SiCl4* → SiCl3* + Cl* on TaSi2(10-12), Si-terminated, 6.5 CH3O nm⁻² precoverage, A = 1.53 nm² by rev-vdW-DF2 (remark: the barrier may be too high, as the path starts above the reactants' lowest state; the surface itself rearranges; the layer rearranges into a higher form than its reference, and a lower one may exist; the barrier may be too low, as DFT didn't follow the whole path) → d(Si–Cl) at the transition state for the bond being cleaved 2.37 Å, modulus of the imaginary harmonic frequency of the transition structure on a rigid slab 152 cm⁻¹, total net Bader charge of the adsorbed species in the TS geometry -0.57 e, ΔZPE‡ (forward) -0.05 eV